DFT results

Compound  Symmetry  System  Functional  Bulk modulus B [GPa]
PbLa2SrO6  No. 148  -  r2SCAN meta-GGA  85
TiNb4C5  No. 166  -  PET-OMat-S (machine-learned potential)  278
Cr2CdC  R3m  on the lattice of Cr2AlC  MACE-MPA-0 (machine-learned potential)  309
MoW5Ta  No. 42  -  DFT (PBEsol)  299
In2Pd4GdMg  No. 166  -  MACE-MPA-0 (machine-learned potential)  97
Al5Ti4Rh  No. 123  -  HISS  137
Ti8Ru3Ag  P4/mmm  -  PET-OMat-S (machine-learned potential)  139
SnMgPb3Se5  No. 166  R-3m configuration, 33% heteroatomic pairs  PET-OMat-S (machine-learned potential)  47
CoPd3  P4/nmm  -  PET-OMat-S (machine-learned potential)  166
Mn2GeIn  No. 123  -  DFT (PBEsol)  134
GaTlSSe  No. 156  -  r²SCAN+D3(BJ)  27
MnPd4Cu  P-1  -  MACE-MPA-0 (machine-learned potential)  142